Computed values

- CrSnVO6 (space group P42nm): r2SCAN+U and HSE06 static dielectric constant 36.3
- CaMg2Sb2 (space group P-3m1): r2SCAN and r2SCAN+rVV10 static dielectric constant 14.6
- Ba2N2Zn (space group I4/mmm): r²SCAN static dielectric constant 28.6
- BaMn2O14Si4Sr2 (space group C2): r2SCAN+U and HSE06 static dielectric constant 9.0
- AgO4PZn (space group P2_1/c): r²SCAN static dielectric constant 6.9
- Ba2CoLa2O12Te2 (space group R-3): r2SCAN+U and HSE06 static dielectric constant 16.9
- Cs2F3MnO4S (space group P2_1/c): r2SCAN+U and HSE06 static dielectric constant 6.3
- AlBaCaF7 (space group P2/c): r²SCAN static dielectric constant 8.4
- Cd2HgTe3 (space group Cc): r2SCAN and r2SCAN+rVV10 static dielectric constant 13.8
- O2Si (space group Cc): r²SCAN static dielectric constant 3.8 [experiment: O2Si (phase not stated): static permittivity 3.9]
- Ge4O9Sn (space group C2): r²SCAN static dielectric constant 19.6
- CuF6Mg2 (space group P4_2/mnm): r2SCAN and HSE06 static dielectric constant 5.6
- monoclinic LiYO2 (space group P21/c): r²SCAN static dielectric constant 12.1
- Ba3Al2S6 (space group C2/c): r2SCAN and r2SCAN+rVV10 static dielectric constant 11.2
- Fe(C3H6O)2(SCN)2 (space group P-1): r2SCAN+rVV10 and HSE06 static dielectric constant 3.9
- CrCuO4 (space group C2/c): r2SCAN and HSE06 static dielectric constant 5.8
- Se2TlY (space group R-3m): r2SCAN and r2SCAN+rVV10 static dielectric constant 20.3
- K2SnO3 (space group Pnma): r²SCAN static dielectric constant 8.0
- Li5NCl2 (space group R-3m): r²SCAN static dielectric constant 9.8
- Ba(OH)Br·2H2O (space group P4/nmm): r2SCAN and r2SCAN+rVV10 static dielectric constant 6.8
- Cd4OF6 (space group P42/nmc): r²SCAN static dielectric constant 8.4
- As4GeSe8 (space group F-43m): r2SCAN and r2SCAN+rVV10 static dielectric constant 29.5
- As2CaGa2O7 (space group R32): r²SCAN static dielectric constant 9.5
- Ba2CuIrO6 (space group I4/m): r2SCAN and HSE06 static dielectric constant 25.1